Ce1 Co2 La1 Si2 (space group P4mm), ε_biax = +1% in the (001) plane, all other strains zero | GGA-PBEsol (remark: doubtful) | density of states within about 0.2 eV of the Fermi level 1.281 states/eV per atom | spin polarisation near the Fermi level 72.17 %
SrGe2SiS5 (space group Cm) | GGA-PBE | electron effective mass 1.49 m_e